When Mg2ZnN2 in Cc is calculated with HSE, the atomic volume is 11.6 Å³ per atom.

We ran HSE on Li2ZrBr4Cl2 in C2/c and found that its calculated direct band gap is 4.02 eV.

When CuTeCl in P1 is calculated with r²SCAN, the magnetic moment is 0.00 Bohr magnetons per atom.

We ran r²SCAN on LuPdSn in F-43m and found that its ΔEf is -0.89 eV atom⁻¹.

We ran r2SCAN+rVV10 on Rb2AgFeCl6 in R-3m and found that its atomic volume is 26.1 Å³ per atom.

When Lu2Fe3Co in R-3m (double counting: fixed, kelvin: 600) is calculated with PBEsol+DMFT at 600 K with a fixed double counting, the magnetic-ion character at the poorer band edge in DMFT, set to 0 if gapless or if a wide band determines the gap is 0.0 %.

We ran r2SCAN+rVV10 on Li2MgC in Fm-3m and found that its compression modulus is 68 GPa.

We ran G0W0@r2SCAN on 3R-MoS2 and found that its G0W0-corrected r2SCAN minimum direct band gap is 2.11 eV and its offset of the smallest direct gap above the band gap in G0W0 starting from r2SCAN is 0.71 eV.

We ran HSE on dolomite-type BaTi(BO3)2 and found that its ΔEf is -2.94 eV atom⁻¹.

When Mn3O2Cl2 in R-3m is calculated with r2SCAN+rVV10, the largest atomic magnetic moment is 4.20 Bohr magnetons, the magnetisation μ0M is 0.00 T and the energy advantage of parallel spin alignment over the best alternative arrangement is -90.2 meV per magnetic atom.

We ran HSE06+D3 on YOCl in Pmmn and found that its magnetic moment is 0.00 Bohr magnetons per atom.

When paramontroseite VO2 is calculated with r2SCAN+U, the largest atomic magnetic moment is 0.80 Bohr magnetons, the magnetisation μ0M is 0.36 T and the energy advantage of parallel spin alignment over the best alternative arrangement is 8 meV per magnetic atom.

We ran r²SCAN on Sr2CaSnSe4 in P4/mmm and found that its crystallographic density Dx is 4.66 g/cm³, its formation energy ΔEcp relative to the most competing phases is 29 meV atom⁻¹ and its atomisation energy per atom is 4.23 eV atom⁻¹.

We ran r2SCAN+rVV10 on Eu2(SO4)F2 in C2/c and found that its G is 27 GPa and its Young's modulus is 73 GPa.

We ran r²SCAN on Ir2MnAl in P4/mmm and found that its atomic volume is 13.6 Å³ per atom.

When NbVO4 in I41md is calculated with r2SCAN+rVV10, the crystallographic density Dx is 5.26 g/cm³, the formation energy ΔEcp relative to the most competing phases is -30 meV atom⁻¹ and the atomisation energy per atom is 6.72 eV atom⁻¹.